Simulation summary

amorphous Ga₂O₃, O atom (bonded to 3 Ga at 1.79 to 1.93 Å), defect-free, quenched sample 2 by HSE06 on r²SCAN geometries (remark: such values missed their lab check; a learned potential made the glass) → ¹⁷O quadrupolar coupling constant C_Q 4.68 MHz
amorphous phase of InGaZnO₄ (3 K/ps quench), O atom (bonded to 2 In, 1 Ga and 1 Zn at 1.89 to 2.43 Å), defect-free, quenched sample 5 by LAK on r²SCAN geometries (remark: such values missed their lab check; a learned potential made the glass) → ¹⁷O quadrupolar coupling constant C_Q 2.95 MHz
the gas-phase dissociative electron attachment e⁻ + BiCl2 → BiCl⁻ + Cl by r²SCAN-D4//ωB97X-D3(BJ) (remark: not checked against measurements) → thermochemical threshold E_th(0 K) 1.21 eV
amorphous In-Ga-Zn oxide (In:Ga:Zn = 2:1:3), O atom (bonded to 2 In and 2 Zn at 1.90 to 2.25 Å), defect-free, quenched sample 1 by r²SCAN with semicore states (remark: such values missed their lab check; a learned potential made the glass) → ¹⁷O quadrupolar coupling constant C_Q 1.32 MHz
BN (space group F-43m), Ge on B's site, charge +1, no free-carrier scattering, 1e20 defects/cm³ by HSE06 (partly with r²SCAN force constants) + T-matrix and Boltzmann transport (remark: the same calculation in r2SCAN missed its lab check on dopants that give free carriers; the defect's scattering is probably a little low; from a small supercell, whose images affect the defect strongly) → κ_lat at 300 K with boundary scattering (L = 20 nm) 58.2 W/mK, κ_lat at 300 K with boundary scattering (L = 100 nm) 142 W/mK, κ_lat at 300 K with boundary scattering (L = 1000 nm) 242 W/mK
3C-SiC (space group F-43m), Ru on Si's site, in its lowest form at each charge by DD-r²SCAN (remark: not checked against measurements) → relaxation volume in charge state 0 5.3 Å^3, biaxial strain coefficient of the formation energy, (001) plane, tensile strain positive, charge state q = 0 -105 meV/%, strain derivative of the defect formation energy under uniaxial tension along [110], charge state 0 -56 meV/%
the reaction CH3C(CH2)NH* → CH3C(CH2)N* + H* on Si-terminated NiSi2(111) by rev-vdW-DF2 (remark: not checked against measurements) → reaction energy with each species adsorbed separately 0.18 eV
sinoite (Si₂N₂O), substitutional B on the Si site (B_Si), charge 0, spin 1/2, about C1 symmetry, nucleus: N with 3 Si at 1.71 to 1.75 Å, 2.83 Å from the atom with the most spin by PBEsol on HSE06 geometries → ¹⁴N isotropic hyperfine coupling constant 3.02 MHz, b(¹⁴N) in A∥ = a + 2b 2.20 MHz, ¹⁴N nuclear quadrupole coupling constant -1.89 MHz, ∫(ρ↑ − ρ↓) dV over the atom's Voronoi cell 0.043 electrons